Q: What does EAM (force field) give for Co<sub>5</sub>Ta<sub>5</sub>TiW in Cm, monoclinic (remark: not the ground state)?
A: The volume is 14.8 Å³ per atom.

Task: estimate the vdW-DF-C09 result for Co2CrS4 in P-42m (remark: doubtful).
Answer: volume 17.4 Å³ per atom

Task: estimate the r2SCAN+rVV10 result for TiNbCN in C2/m.
Answer: volume 10.4 Å³ per atom

Task: estimate the PBEsol result for Hf<sub>3</sub>N<sub>8</sub>WY<sub>3</sub> in R-3m, rhombohedral.
Answer: volume 12.9 Å³ per atom

Task: estimate the PBEsol result for BaIn2Te4 in P4/nbm.
Answer: volume 36.2 Å³ per atom

Task: estimate the PET-OMat-S (machine-learned potential) result for Cr<sub>4</sub>Mo<sub>3</sub>V<sub>2</sub> in P-3m1, trigonal.
Answer: volume 13.4 Å³ per atom

Q: What does PET-OMAD-S (machine-learned potential) give for Ag<sub>2</sub>AsSbSe<sub>2</sub> in Pmn2<sub>1</sub>, orthorhombic?
A: The volume is 26.7 Å³ per atom.

Task: estimate the PBEsol result for IrO<sub>2</sub>PtRaSe<sub>4</sub> in C2, monoclinic.
Answer: volume 22.2 Å³ per atom

Task: estimate the rigid-ion Morse (force field) result for NiO<sub>5</sub>Ti<sub>2</sub> in Cmcm, orthorhombic (remark: doubtful: it relaxed to a cell whose proportions differ from the given one's by over 8%).
Answer: volume 11.5 Å³ per atom

Q: What does SevenNet-0 (machine-learned potential) give for B<sub>2</sub>CoMn in Pmc2<sub>1</sub>, orthorhombic?
A: The volume is 8.0 Å³ per atom.

Q: What does r2SCAN give for VCr5 in Cmmm?
A: The volume is 11.6 Å³ per atom.

Task: estimate the EAM (force field) result for Ni2Cu3 in C2/m.
Answer: volume 11.5 Å³ per atom

Task: estimate the r2SCAN+SOC result for HfZr3Zn2In5 in Pm.
Answer: volume 20.7 Å³ per atom

Task: estimate the r2SCAN result for B20 PtAl in P213.
Answer: volume 14.5 Å³ per atom

Task: estimate the HSE06 result for CoNbSi in F-43m, cubic.
Answer: volume 14.3 Å³ per atom

Task: estimate the r2SCAN result for As<sub>8</sub>MoNb<sub>2</sub>Ta in Pm, monoclinic.
Answer: volume 17.9 Å³ per atom

Task: estimate the MACE-MPA-0 (machine-learned potential) result for NbRu₂RhAl₂ in P4mm.
Answer: volume 14.5 Å³ per atom

Q: What does r2SCAN give for OPb<sub>2</sub>Ti<sub>5</sub>V in Cm, monoclinic?
A: The volume is 16.2 Å³ per atom.

Q: What does rVV10 give for InS<sub>2</sub>Sb in Cm, monoclinic?
A: The volume is 26.6 Å³ per atom.

Task: estimate the optB88-vdW result for CdP<sub>2</sub>Sn chalcopyrite.
Answer: volume 26.7 Å³ per atom

Task: estimate the MACE-MPA-0 (machine-learned potential) result for AgCa<sub>3</sub>Ga<sub>3</sub>Sn<sub>2</sub> in P-62m, hexagonal.
Answer: volume 24.2 Å³ per atom

Task: estimate the PET-MAD-S 1.6 (machine-learned potential) result for N<sub>3</sub>NbSr<sub>2</sub> in C2/c, monoclinic.
Answer: volume 17.6 Å³ per atom

Q: What does PBEsol give for Cu<sub>2</sub>MgSrZn<sub>2</sub> in P-3m1, trigonal?
A: The volume is 19.0 Å³ per atom.

Q: What does r2SCAN give for AlLaNbO<sub>8</sub>Ta in P2, monoclinic?
A: The volume is 12.1 Å³ per atom.